Calculated properties

| Crystal | Symmetry | Case | Theory | Remark | Energy relative to the R3 ordering with 100% unlike pairs [meV per atom] |
|---|---|---|---|---|---|
| rhombohedral InGa2AlO6 | R3 | R3 order with 42% unlike pairs | PBE+D3(BJ) | doubtful: it includes the strain energy of another functional's geometry | 5.399 |
| PbBi2ZrO6 | R3 | R3 order with 20% unlike pairs | SevenNet-0+D3(BJ) (machine-learned potential) | - | 12.01 |
| rhombohedral Li2TaNbO6 | R3 | R3 order with 77% unlike pairs | RPBE | doubtful: it includes the strain energy of another functional's geometry | 54.83 |
| rhombohedral Y2LuScO6 | R3 | R3 order with 23% unlike pairs | SevenNet-l3i5 (machine-learned potential) | - | 15.07 |
| rhombohedral ScGaAl2O6 | R3 | R3 order with 38% unlike pairs | DFT (PBE) | doubtful: it includes the strain energy of another functional's geometry | 0.098 |